First-principles data

GaAlPd₅Mg in Fmm2 by PET-OMat-S (machine-learned potential) => volume 15.2 Å³ per atom
SnHgAgLiS₃Te in P1 by SG4 => volume 24.9 Å³ per atom
ordered Ba₅As₁.₅P₁.₅ in Amm2 by DFT (PBEsol) => volume 35.4 Å³ per atom
Pb₅Sn₇Au₂Ni₆ in Pm by PET-OMat-S (machine-learned potential) => volume 21.7 Å³ per atom
NaKRb₂Cs₂As₂ in P3m1 by hybrid DFT (HSE06) => volume 40.9 Å³ per atom
Bi₂CuU in P4/nmm by PET-OMat-S (machine-learned potential) (remark: not the ground state) => volume 24.7 Å³ per atom
MnInAl₂Zn₂S₈ in C2/m by DFT (r2SCAN) => volume 18.9 Å³ per atom
ordered MgAs₀.₅P₃.₅ in P1 by DFT (r2SCAN) => volume 20.1 Å³ per atom